| compound | space group | system | method | DOS within ~0.2 eV of E_F [states/eV per atom] |
|---|---|---|---|---|
| Ir-Ni-Ga-Bi compound IrNiGaBi | Pmn21 | (010) facet, 10.5 Å slab | DFT-PBEsol | 0.661 |